Computed values

non-crystalline In–Ga–Zn oxide with [In]:[Ga]:[Zn] = 1:1:2, O atom (neighbours Zn at 1.95 Å (which has 4 O), Zn at 2.04 Å (4 O), In at 2.05 Å (5 O), In at 2.14 Å (6 O)), pristine, quenched model 1
functional: DFT (r2SCAN)
remark: not checked against measurements; a learned potential made the glass
initial-state O 1s binding-energy shift (relative to its element's mean in the defect-free film): -0.22 eV